Calculated properties

KTl(CN)4 [I41/a]
functional: r2SCAN
ε_s: 6.9